Computed values

| Crystal | Symmetry | Theory | Result |
|---|---|---|---|
| Na2CaPbO4 | P2/m | DFT (r2SCAN) | electron mass (at 6° from a) 0.32 m_e; electron mass (along b) 0.35 m_e; electron mass (at 6° from the normal to the ab plane) 0.42 m_e |
| FrHgCmSe₃ | Cmcm, #63 | r²SCAN+rVV10 | electron mass (along c) 0.23 m_e; electron mass (along a) 0.24 m_e; electron mass (along b) 0.40 m_e |
| UIBr2 | Cmcm | r²SCAN+rVV10 | electron mass (along a) 0.25 m_e; electron mass (along b) 1.1 m_e; electron mass (along c) 1.2 m_e |
| RbTaCl6 | C2/c | r²SCAN+rVV10 | electron mass (at 5° from a) 3.9 m_e; electron mass (across that direction) 2.8 m_e |
| RbTl₃In₂Br₆ | C2/m, #12 | r²SCAN+rVV10 | electron mass (at 15° from c) 0.38 m_e; electron mass (along b) 0.43 m_e; electron mass (at 15° from the normal to the bc plane) 0.45 m_e |
| Cr₃H₉S₂O₁₅ | P1, #1 | r²SCAN+U+rVV10 | electron mass (at 6° from [1−11]) 5.3 m_e; electron mass (at 18° from [1−1−1]) 9.5 m_e; electron mass (at 20° from [11−1]) 13 m_e |
| C₁₃H₃BBr₆F₂N₂S | P1̄, #2 | r²SCAN+rVV10 | electron mass (at 5° from [101]) 11 m_e; electron mass (at 11° from [110]) 29 m_e; electron mass (at 6° from [1−1−1]) 36 m_e |
| CsKHgS₂ | Cmme, #67 | r²SCAN+rVV10 | electron mass (along b) 0.30 m_e; electron mass (along c) 0.52 m_e; electron mass (along a) 0.69 m_e |
| NiNpMoO₆ | P3̄1c, #163 | r²SCAN+U | electron mass (in the ab plane) 4.1 m_e; electron mass (along c) 2.4 m_e |
| Ba₂Pb₃O₈ | C2/m, #12 | DFT (r2SCAN) | electron mass (along b) 0.36 m_e; electron mass (at 6° from c) 0.44 m_e; electron mass (at 6° from the normal to the bc plane) 0.51 m_e |
| Rb2NiMnCl6 | R-3m | r²SCAN+U+rVV10 | electron mass (in the ab plane) 1.4 m_e |
| Cs₂Na₂TiTe₄ | C222, #21 | r²SCAN+rVV10 | electron mass (along a) 2.9 m_e; electron mass (along c) 5.6 m_e; electron mass (along b) 19 m_e |